Computed values

Calculations on Pb2SSe (space group No. 25) with PBE yield a formation energy from the elements of -0.55 eV per atom.

With HSE06, we obtain for Sm2O3 (space group P-3m1) (on the lattice of Nd2O3) a magnetization M of 2.00 Bohr magnetons per atom.

With PBE, we obtain for TiTa2V5C4 (space group No. 156) an electronic density of states near the Fermi level (within about 0.4 eV) of 0.639 states/eV per atom.

With PBEsol, we obtain for Ti9Nb (space group No. 187) (under uniaxial strain of -3% in the [0001] direction) an electronic density of states near the Fermi level (within about 0.2 eV) of 1.280 states/eV per atom, a total energy per atom referenced to zero strain of 7.725 meV/atom and an axial stress under uniaxial loading (tensile positive) of -4.519 GPa.

Calculations on Ta2Al3C4 (space group No. 194) (under uniaxial strain of +2% in the [1-100] direction) with r²SCAN yield an electronic density of states near the Fermi level (within about 0.4 eV) of 0.132 states/eV per atom, a total energy per atom referenced to zero strain of 5.186 meV/atom and an axial stress under uniaxial loading (tensile positive) of 7.205 GPa.

With PBE, we obtain for CdZnGa4O8 (space group No. 216) (under uniaxial strain of +1.2% in the [110] direction) (remark: doubtful) a m_h* (harmonic average over directions) of 1.944 m_0.

Calculations on W3MoSe8 (space group P-6m2) with HSE06 yield a computed smallest direct gap of 1.734 eV.

With GFN1-xTB (tight binding), we obtain for W4S5Se3 (space group No. 6) (Pm ordering, 35% unlike pairs) a computed smallest direct gap of 1.467 eV.